Computed values

MoV (110) (No. 221), 12.9 Å thin film
functional: HSE
work function φ: 4.8 eV

SnRa₂ (111) (No. 225), 9.8 Å thin film
functional: GGA-PBEsol
remark: doubtful
work function φ: 2.1 eV

Au₅YLa₄ (110) (No. 123), 7.8 Å thin film
functional: GGA-PBEsol
work function φ: 3.0 eV

tricopper silicide, slab model of the (0001) surface, thickness ≈ 8 Å, Ag substituted for the outermost Cu
functional: r²SCAN
work function φ: 4.6 eV

V₃N₂ (0001) (No. 167), 7.1 Å thin film
functional: GGA-PBEsol
work function φ: 5.2 eV

GaTi₆N, slab model of the (112̄0) surface, ≈12-Å-thick layer with the outermost Ti substituted by Sn, indices in the ordered crystal's lattice basis
functional: GGA-PBEsol
work function φ: 3.8 eV

Zn₄YSr₃ (110) (No. 123), 7.9 Å thin film
functional: HSE
work function φ: 3.0 eV

HfVO4 (Pmmm), (001) surface, 10.0 Å film
functional: DFT-LDA
work function φ: 7.1 eV

MgRuGa, (110) film, about 14 Å thick, with Sn for the outermost Ga
functional: r²SCAN
work function φ: 4.3 eV

Cr₃B₂ (101) (No. 127), 6.3 Å thin film
functional: GGA-PBEsol
remark: doubtful
work function φ: 4.2 eV

Mo₃TaC₂N₂ (112̄0) (No. 187), 4.3 Å thin film
functional: r²SCAN
work function φ: 4.1 eV

TiZr₂Se₆, neutral selenium vacancy in a sheet, 36 atoms/cell
functional: GGA-PBEsol
work function φ: 5.1 eV

RhPtLaGe₂ (100) (No. 129), 6.4 Å thin film
functional: HSE
work function φ: 4.0 eV

RhTa (001) (No. 51), 9.6 Å thin film
functional: HSE
work function φ: 4.6 eV

Sc4SbTe3 (I4/mmm), (100) surface, 11.6 Å film
functional: DFT-LDA
work function φ: 3.9 eV

MgAuZn2 (I-4m2), (100) surface, 10.1 Å film
functional: GGA-PBEsol
work function φ: 4.2 eV